compound  space group  case  functional  result
MgZnSiO4  P4_122, tetragonal  Au interstitial  r2SCAN, against HSE06's band edges  min(ET − EV, EC − ET) for the deepest defect level 0.98 eV
ordered Sr0.25Ca0.75O  Cmmm, orthorhombic  -  r2SCAN meta-GGA  crystallographic density Dx 3.86 g/cm3; energy relative to competing phases 29 meV atom⁻¹; energy of cohesion 5.55 eV/atom
PtGa  Pnma  (011) surface  r2SCAN meta-GGA  workfunction 4.36 eV
mullite-type Bi2Al4O9  -  -  the study of doping limits (r2SCAN, against HSE06's band edges)  upper limit of the Fermi level under n-type doping, measured down from the CBM 0.77 eV; p-type dopability limit above the valence band edge 0.60 eV
Li3TlF6 (lithium thallium fluoride)  P2_1/c, monoclinic  -  r2SCAN+rVV10  splitting between the lowest and next conduction bands at the conduction band minimum 1.09 eV; minimum VB1–VB2 splitting over states near the VBM 0.00 eV; hole effective mass in the lightest direction 2.20 m_0; highest hole effective mass in any crystal direction 26.41 m_0; magnitude of the exchange splitting of the valence band edge 0.00 eV; splitting between the top two valence bands at the VBM 0.09 eV
MgScReN4 (magnesium scandium rhenium nitride)  P4_122, tetragonal  -  HSEsol  calculated band gap 2.73 eV
Ge2Se3  P-31m  -  HSE06 hybrid DFT  atomic volume 32.7 Å³/atom
TaSeS  R3m  -  r2SCAN+rVV10  crystallographic density Dx 7.74 g/cm3; energy relative to competing phases 4 meV atom⁻¹; D(EF) 0.52 per eV per atom
Fe-Ga compound Fe8Ga  R-3, rhombohedral  (11-23) slab  r2SCAN meta-GGA  surface energy σ 2.42 J/m^2
Ir19Al16Si26  C2  -  r2SCAN meta-GGA  E_form -0.64 eV/atom
BaAc2GeSe2  P-3m1  -  r2SCAN+rVV10  crystallographic density Dx 6.63 g/cm3; energy relative to competing phases 17 meV atom⁻¹; energy of cohesion 5.10 eV/atom
Sc-W-Mo compound ScW2Mo  P4/nmm, tetragonal  (001) slab  r2SCAN meta-GGA  surface energy σ 0.82 J/m^2